Computed values

Calculations on La1 Lu1 O3 in P3m1, no. 156 (external pressure of 4 GPa) with PBE0@PBE yield a calculated energy gap of 6.79 eV. Measurements on La1 Lu1 O3 (perovskite, Pnma) at ambient pressure find an optical gap of 5.6 eV. Calculations on Ba1 O6 Pb1 Sr1 Zr1 in F4̄3m, no. 216 with PBE yield a calculated energy gap of 2.34 eV. With BLYP, we obtain for ordered Ga₀.₅Al₀.₅N in P3m1, no. 156 (-2.4% (112̄0) biaxial strain) a calculated energy gap of 2.87 eV. Calculations on TaBiO4 in Cmcm with PBEsol yield a calculated energy gap of 2.15 eV. Measurements on TaBiO4 (phase not stated) find a band gap of 2.6 eV.